Simulation summary

| Crystal | Case | Method | Remark | Result |
|---|---|---|---|---|
| Al3NO3 glass | O(N) center | HSE06 | this method failed its lab check in oxides; a learned potential made the glass; the carrier often lies away from the defect | standard deviation over sites of the transition level above valence band (+1/0) 0.32 eV; standard deviation over sites of the transition level above valence band (0/-1) 0.28 eV; standard deviation over sites of the transition level above valence band (+1/-1) 0.25 eV |
| ZrO2 glass | Bi(Zr) center | HSE06 | this method failed its lab check; a learned potential made the glass | standard deviation over sites of the transition level above valence band (+1/0) 0.34 eV; standard deviation over sites of the transition level above valence band (0/-1) 0.29 eV; standard deviation over sites of the transition level above valence band (-1/-2) 0.31 eV; standard deviation over sites of the transition level above valence band (+1/-1) 0.31 eV |